Computed values

When orthorhombic CrNi₂S₄ [Imma, no. 74] is calculated with r2SCAN, the plasma frequency ω_p is 2.30 eV, the RMS Fermi velocity is 3.02 ×10⁵ m/s, the bulk resistivity × electron mean free path is 31.6 ×10⁻¹⁶ Ω m², the minimum unscreened plasma frequency is 2.04 eV, the plasma frequency along the direction where it is highest is 2.46 eV and the ρλ product along the best axis is 27.0 ×10⁻¹⁶ Ω m². When Nb4NiAs [P4/mcc] is calculated with r2SCAN, the g(E_F) is 0.75 per eV per atom. We ran r2SCAN+rVV10 on orthorhombic C₈H₅F₆NO₄S₂ [Fdd2, no. 43] and found that its magnitude of C_Q(S) is 10.0 MHz and its highest zero-field quadrupole resonance frequency of the S nuclei is 5.25 MHz. We ran r2SCAN+rVV10 on La4P3Cl [Cmmm] and found that its 5d-projected local density of states at the Fermi level per eV per lanthanum atom is 0.56, its 4f-projected local density of states at the Fermi level per eV per lanthanum atom is 0.080, its 3p-projected local density of states at the Fermi level per eV per phosphorus atom is 0.071 and its 3p-projected local density of states at the Fermi level per eV per chlorine atom is 0.037. We ran r2SCAN+rVV10 on rhombohedral AgBr₆NaPb₂ [R3, no. 146] and found that its Ag–Br nearest-neighbor distance is 2.81 Å, its Na–Br nearest-neighbor distance is 2.87 Å and its Pb–Br nearest-neighbor distance is 3.02 Å. We ran r2SCAN on tetragonal AlHf₂InNi₂Pd₂ [P4̄m2, no. 115] and found that its density of states at the Fermi level with spin-orbit coupling is 0.59 per eV per atom. We ran r2SCAN+rVV10 on monoclinic Ba₂Cu₂Te₅U [C2/m, no. 12] and found that its hole mass along the b-axis is 0.42 m_e, its m* of holes at 12° from the a-axis is 0.97 m_e and its m_h at 12° to the (001) plane normal is 2.6 m_e. We ran r2SCAN on Hf4C2AsSe [P-6m2] and found that its calculated energy gap is 0.0 eV. We ran r2SCAN on tetragonal strontium dichromate [P4₂/nmc, no. 137] and found that its mean atoms-in-molecules (AIM) charge on Sr is 1.73 e, its mean atoms-in-molecules (AIM) charge on Cr is 2.20 e and its mean atoms-in-molecules (AIM) charge on O is -0.88 e. When monoclinic Br₈GePbSn₂ [P2/m, no. 10] is calculated with r2SCAN+rVV10, the density of states effective mass for electrons is 0.58 m_e, the effective conduction band density of states (300 K) is 1.1e+19 per cm³, the energy distance from the lowest conduction band to the next is 0.10 eV, the hole effective mass is 0.71 m_e, the density-of-states mass m_d* for holes is 0.77 m_e and the hole effective density of states (Nv) at 300 K is 1.7e+19 per cm³. When orthorhombic AcCu₂GaS₄ [I222, no. 23] is calculated with r2SCAN, the formation energy is -1.2 eV per atom. Experiment gives BrGaTe (phase not stated) a density of 4.83 g/cm³. We ran r2SCAN+rVV10 on orthorhombic BrGaTe [Cmc2₁, no. 36] and found that its shear modulus G is 13.6 GPa, its elastic modulus is 33.5 GPa, its ν is 0.23, its ρ_calc is 4.97 g/cm^3, its bulk modulus (K) is 18.2 GPa and its elastic anisotropy index Aᵁ is 2.2.